Calculations on cubic Mo (Im-3m) (uniaxial strain εzz, z ⊥ (100), εxx = εyy = εxy = 0) with r²SCAN yield a longitudinal modulus (at small strain) of 487 GPa.